First-principles data

An O atom (bonded to 2 Ti at 1.90 to 2.03 Å and 1 Zr at 2.11 Å; 1.8 Å into the amorphous ZrO2 from the electrode's outer plane) in a stack of amorphous ZrO2 between TiN(001) electrodes with 5.2 more O per nm² was studied in r²SCAN ΔSCF (remark: atoms' shifts narrowly missed their lab check; one small model of the interface; the shift's zero is unsure by a few tenths of an eV), where its O 1s CLS vs. mean BE in a-ZrO2 at 3–5.5 Å from the metal equals -0.47 eV.

O vacancy in the vicinity of the a-In3GaZn2O8/a-Al2O3 interface (5.2 Å into the amorphous Al2O3 from interface 1, total charge +1, reaction: H in the O vacancy → the vacancy + H on a nearby anion) was studied in HSE06 (remark: one path at one site in one model; may include a change elsewhere in the stack; not checked against measurements), where its forward reaction barrier equals 3.50 eV, its activation energy for the reverse reaction, Ea,r equals 1.44 eV and its reaction energy equals 2.05 eV.

Within rev-vdW-DF2, N2* on Al-terminated Al3Ta(110) is found to have a shortest interfacial N–Al bond, adsorbate N to surface Al of 1.98 Å, a shortest interfacial N–Ta bond, adsorbate N to surface Ta of 2.23 Å and a d(N–N) in the adsorbate of 1.46 Å.

Zn on Si's site in Si2N2O (space group Cmc21) (net spin 2 μB at charge 0 and 1 μB at charge -1, in a metastable form at charge -1) was studied in HSE06, where its ΔQ (0/-1) equals 1.39 amu^½ Å and its maximum atomic displacement between charge states 0 and -1 equals 0.13 Å.

An In atom (bonded to 6 O; 3.54 Å from the defect) at interstitial H (charge -1; as H on metal; nearest metals Zn at 1.6 Å, Zn at 1.7 Å, Zn at 2.9 Å, Ga at 3.2 Å and In at 3.5 Å) in amorphous In-Ga-Zn-O (In:Ga:Zn = 1:1:4) was studied in r2SCAN (remark: such values missed their lab check, which had only other elements; a learned potential made the glass; usually not the lowest form at this charge; includes a lasting rearrangement of the glass), where its QCC C_Q for In-115 equals -118 MHz and its asymmetry parameter η of the electric field gradient tensor equals 0.43.

W on Al's site in IrAl (space group Pm-3m) was studied in RPBE + defect scattering theory (remark: not checked against measurements; may not be converged with the cell's size; spin-orbit coupling would change it), where its dρ_0/dc (c → 0) equals 55.3 μΩ cm per at.%.

polar o-ZrO2 co-doped on the cation sublattice with Y (12.5%) and Nb (12.5%) (stress-free, one quasi-random Zr24Y4Nb4O64 cell) was studied in r2SCAN (remark: not checked against measurements), where its a-axis lattice constant equals 5.304 Å, its b-axis lattice parameter equals 5.087 Å and its c-axis lattice constant equals 5.118 Å.

hexagonal AlLuNi (space group P-62m) (r2SCAN structure) was studied in PBEsol, where its ρλ along the a axis at constant λ equals 18.1 ×10⁻¹⁶ Ω m², its (ρ₀λ)_c, constant mean free path equals 7.32 ×10⁻¹⁶ Ω m² and its ρ×λ figure of merit (constant mean free path, from the isotropic average of the conductivity tensor) equals 12.2 ×10⁻¹⁶ Ω m².

An In atom (bonded to 6 O; 3.47 Å from the defect) at interstitial H (charge -1; as H on metal; nearest metals In at 1.8 Å, Ga at 2.3 Å, Ga at 2.9 Å, In at 3.0 Å and Ga at 3.2 Å) in amorphous indium gallium oxide with an atomic In:Ga ratio of 1:1 was studied in LAK on r²SCAN geometries (remark: such values missed their lab check, which had only other elements; a learned potential made the glass; usually not the lowest form at this charge), where its QCC C_Q for In-115 equals -195 MHz.

Within ωB97M-V//ωB97X-D3(BJ), the gas-phase dissociation Al(CH2SiMe3)Cl2⁻ → AlCl2 + CH2SiMe3⁻ (remark: not checked against measurements) is found to have an energy of dissociation at 0 K of 3.67 eV.

Within rev-vdW-DF2, Al(C2H5)2Cp adsorbed on Al-terminated γ-TiAl(110) (remark: some starts fell apart, so it may be short-lived) is found to have a change in zero-point energy upon adsorption of 0 eV, a q_Bader(ads) of -0.83 e, a ΔWF on adsorption, 1.83 nm² per adsorbate of -0.28 eV and a highest harmonic vibrational frequency of the adsorbate of 3139 cm⁻¹.

Within RPBE, Si dangling bond with two Si and one O back bonds near the interface of Si(001) with a HfO2/SiO2 stack (0.6 Å into the Si from interface 1, the upper (001) face of Si against SiO2, total charge 0, reaction: Si-H + H2O → Si-OH + H2) (remark: one path at one site in one model; the products have a lower arrangement; not checked against measurements) is found to have a final-state energy relative to the isolated neutral passivated site and gas-phase H2O of 0.89 eV.

Within PBEsol, Au(Fe) in bcc Fe (remark: the same calculation in RPBE missed its lab check) is found to have an isotropic elastic dipole (positive for lattice expansion) of 11.6 eV.

A surface Si atom (bonded to 2 Co and Si, and to F and C of the adsorbate; 0.3 Å above the adsorbate-free surface's top heavy atom) beside reacted CF (split into C (on Si) and F (on Si)) on clean Si-Co-Si trilayer-terminated CoSi2(111) (coverage 0.91 per nm²) was studied in RPBE ΔSCF on r²SCAN+rVV10 geometries (remark: its lab check passed, but had no case like this; other products may be lower), where its Si 2p3/2 binding energy (referenced to the Fermi level, calibrated to one measured line) equals 100.08 eV and its XPS chemical shift of Si 2p3/2 from the substrate component equals 0.58 eV.

An ordered monolayer of the phosphonic acid C18H39O3P (R-PO(OH)2 → RPO3H* + ½ H2, R = octadecyl) on clean Cu(100) (5.26 molecules per nm², 2 per cell) was studied in r²SCAN+rVV10 on rev-vdW-DF2 geometries (remark: not checked against measurements; a proton has passed between the heads, so the equation gives their average form), where its average reaction energy per adsorbate (uncoated surface and gas as reference, negative = favourable) equals -3.52 eV.

Os(Ga) in hexagonal GaN (net spin 2 μB at charge +3 and 1 μB at charge +2) was studied in HISS (remark: such values missed their lab check), where its luminescence band width at 0 K for capture of an electron by the defect with charge +3 equals 0.40 eV.

Within r²SCAN+rVV10//rev-vdW-DF2, the fragmentation of Ru(0001)-bound BH2OC(CF3)(CHC(CF3)(O)) into BH2 and hexafluoroacetylacetonate (hfac) adsorbates (hfac: hexafluoroacetylacetonate) (remark: not checked against measurements) is found to have a ΔEr (each adsorbed species calculated separately) of 0.26 eV.

Within LAK on r²SCAN geometries, an O atom (bonded to 1 In, 1 Ga and 1 Zn; 2.61 Å from the defect) at an O vacancy holding one H (charge +1; as H on metal; the missing O was bonded to 1 In, 1 Ga and 1 Zn; nearest metals Ga at 1.8 Å, Zn at 1.9 Å, In at 2.2 Å, Zn at 3.2 Å and Ga at 3.2 Å) in a-InGaZnO4 cooled at a rate of 270 × 10¹² K/s (remark: such values missed their lab check; a learned potential made the glass) is found to have a ¹⁷O C_Q of 5.11 MHz.

Pt3Ga7 (space group Im-3m) (r2SCAN structure) was studied in HSE06 + Boltzmann transport with a constant relaxation time (remark: the same calculation in r2SCAN missed its lab check on Hall coefficients for a constant mean free path; the mean Hall coefficient's sign depends on the scattering that is assumed), where its weak-field ordinary Hall coefficient at 295 K equals -0.261 ×10⁻¹⁰ m³/C.

the wet-etch step in which HF and H3O⁺ in water jointly break the Si-O bond of the SiO2 cluster model Si(OSiH3)(OH)2-OH (3 further explicit waters, etchant at 1 mol/L, its parts already together, associative path) was studied in ωB97M-V/SMD//B3LYP-D4 (remark: this method missed its lab check), where its gas-phase electronic contribution to the activation free energy at 25 °C equals -37.4 kJ mol⁻¹, its solvation contribution to the Gibbs free energy of activation (implicit solvent, 25 °C) equals 26.9 kJ mol⁻¹, its contribution of the zero-point energy change to the free energy of activation at 25 °C equals 16.0 kJ mol⁻¹, its thermal enthalpy component of the free energy barrier at 25 °C equals -3.4 kJ mol⁻¹ and its entropic contribution (−TΔS‡) to the Gibbs free energy of activation at 25 °C equals 61.6 kJ mol⁻¹.

Within r²SCAN+rVV10 on rescaled PBEsol geometries, the densely packed B-step with triangular microfacets on the N termination of the (111) surface of cubic NTi (space group Fm-3m) (unreconstructed, one layer high, from the vicinal (331) surface with terraces 6.0 Å wide, second lowest-energy edge termination in PBEsol at midway chemical potentials, whose least coordinated atom is N with 2 neighbours, with 0.33 more N atoms per period than the crystal and its terraces would have) (remark: this method missed its lab check; a single point with large forces left, so relaxing it would change the energy; run without spin, though a magnetic state lies lower; may include a rearrangement that the flat terrace's cell can't make; the unreconstructed terrace may be unstable against steps) is found to have an E_step per period (μ halfway between the pure-element limits) of 2225 meV, a step formation energy β per unit length (chemical potentials halfway between the elemental limits) of 743.0 meV/Å, a step formation energy per period in the Ti-rich limit (μ_Ti of pure Ti) of 2907 meV and a step formation energy per period in the N-rich limit (μ_N of pure N) of 1543 meV.

Within B2GP-PLYP-D3(BJ)//ωB97X-D3(BJ), the gas-phase dissociative ionization e⁻ + NtBu → tBu + N⁺ + 2 e⁻ (parent molecule: tert-butylnitrene) (remark: not checked against measurements) is found to have a minimum energy thermochemically required for the reaction at 0 K of 17.47 eV.

Within rev-vdW-DF2, the reaction Si3H8* + Br* → SiH3SiH2SiH2* + HBr* on Si-terminated ZrSi2(021) (axes c < a < b) is found to have a Si-H bond length in the transition state (breaking bond) of 1.99 Å, a H–Br distance in the transition state, forming bond of 1.63 Å, a rigid-slab imaginary frequency at the first-order saddle point, given as a positive number of 363 cm⁻¹, a Q_ads^TS (Bader, net) of -0.33 e and a zero-point energy correction to the forward activation energy of -0.11 eV.

The initial uptake of Mo(C6H6)2 after the inhibitor acetic acid (100 Pa; a full layer wherever it stays) on clean TiN(100) versus amorphous SiO2 with a surface OH density of 4.1 per nm² (precursor at 10 Pa) was studied in transition-state theory on optB88-vdW//r²SCAN+rVV10 (no better than guessing on published processes) (remark: r2SCAN+rVV10 missed its lab check on sticking probabilities; first steps on ideal surfaces, not a film's selectivity; one patch of a glass that a learned potential made; the slab has a lower form; this approach missed its lab check on selectivity; uptake on SiO2 is rough; uptake on TiN(100) is rough), where its log10(rate on TiN(100) / rate on SiO2) at 150 °C equals -23.2.

Within HSE06 on r²SCAN geometries, substitutional O on the C site at the Si core of the basal 30° Shockley partial dislocation in hexagonal CSi (space group P63mc) (4H polytype, Burgers vector 1/3⟨1-100⟩, line along ⟨11-20⟩, glide plane (0001), core structure: glide set, with its core atoms paired along the line, one defect per 12.3 Å of line) (remark: the same calculation in r2SCAN missed its lab check in Si) is found to have a dislocation binding energy with the Fermi level at the middle of the band gap, positive if attractive, defect charge +2 in the bulk and +1 at the dislocation core of 0.48 eV, an Eb to the dislocation (q = +2, Eb > 0 attractive) of 0.47 eV, an Eb to the dislocation (q = +1, Eb > 0 attractive) of 1.03 eV and an Eb to the dislocation (q = 0, Eb > 0 attractive) of 1.72 eV.

Within ωB97M-V/C-PCM//B3LYP-D4, the aqueous cleavage of the Zr-O bond of Zr(OH)3-OZr(OH)3 (a cluster model of ZrO2) by HF2⁻ with NH4⁺ (3 further explicit waters, etchant at 1 mol/L, its parts already together, a path on which the metal first binds the new group) (remark: this method missed its lab check; includes the metal's uptake of water; the metal may hold too few waters; forms with a further bridge, which can be much lower, were left out) is found to have a ΔG of the product complex vs. separated reactants (25 °C) of -133.3 kJ mol⁻¹.

Within ωB97M-V//ωB97X-D3(BJ), the gas-phase dissociative electron attachment e⁻ + Zn(SiCl3)Cl → Zn(SiCl3) + Cl⁻ (remark: not checked against measurements) is found to have a minimum energy thermochemically required for the reaction at 0 K of 0.91 eV.

Al_Ta in a-Ta39Al14N47 (mean over sites) was studied in PBEsol on r²SCAN geometries (remark: not checked against measurements; a learned potential made the glass; some hops don't start from their lowest state; sites were chosen for an easy hop of the host's atom), where its dopant–vacancy pair binding energy, adjacent Ta vacancy, positive if attractive equals 0.06 eV, its migration barrier into a neighboring Ta vacancy equals 0.32 eV and its ΔQ relative to Ta self-diffusion (ΔEm − Eb, vacancy mechanism, Eb > 0 for attraction) equals -1.26 eV.

AlCl adsorbed on Rh(211) was studied in detailed balance with unit sticking on optB88-vdW//rev-vdW-DF2 (remark: the same calculation in rev-vdW-DF2 missed its lab check on binding energies), where its log10(kd/s⁻¹) for desorption at 200 °C equals -25.6, its log10(kd/s⁻¹) for desorption at 300 °C equals -18.4 and its log10(kd/s⁻¹) for desorption at 400 °C equals -13.4.

SiMe3(NMe2) adsorbed on fluorinated monoclinic HfO2(-111), with 18.3 F per nm² (coverage 0.76 per nm², intact) was studied in ωB97M-V//r²SCAN+rVV10 (remark: not checked against measurements; the surface is metastable, as it has a lower form; a bond of the surface opens), where its energy of adsorption, negative when adsorption is favorable equals -1.17 eV.

substitutional N at one S site next to a vacant S site in the same S plane of freestanding single-layer 2H-MoS2 was studied in HSE06 (remark: such sites, shapes and spins missed their lab check), where its separation between the N atom and its closest neighbour, Mo, for q = -1 equals 1.93 Å and its N Bader charge, charge state -1 equals -1.18 e.

Within HSE06 on r²SCAN geometries, an In atom (bonded to 6 O; 2.52 Å from the defect) at an O vacancy holding two H (charge +2; as one H on metal and a hydroxyl; the missing O was bonded to 3 In and 1 Ga; nearest metals In at 2.1 Å, Ga at 2.1 Å, In at 2.4 Å, In at 2.6 Å and In at 3.3 Å) in amorphous indium gallium oxide with an atomic In:Ga ratio of 2:1 (remark: such values missed their lab check, which had only other elements; a learned potential made the glass) is found to have a QCC C_Q for In-115 of 114 MHz.